DFT results

Rh(acac)(CO)2 coadsorbed with preadsorbed H (11.2 per nm²) on Rh(211) (1.78 nm² cell, acac: acetylacetonate) was studied in r2SCAN+rVV10//rev-vdW-DF2 (remark: the same calculation in rev-vdW-DF2 missed its lab check on clean surfaces; an adsorbed state may be short-lived; the slab's lower magnetic state isn't used), where its coverage-induced change in adsorption energy from the clean surface (positive if weaker) equals 1.02 eV.